DFT-r2SCAN gives FeMo₂O₆ (No. 136) a formation energy of -2.0 eV atom⁻¹.

DFT-r2SCAN predicts that LaGd₂Au₂ (No. 55) has a formation energy of -0.7 eV atom⁻¹.

r²SCAN+rVV10 predicts that BaIn₂As₂ (No. 194) has a net spin moment of 0.0 μB per atom.

DFT-r2SCAN predicts that ReCo₃P₂ (No. 31) has a volume of 11 Å^3/atom.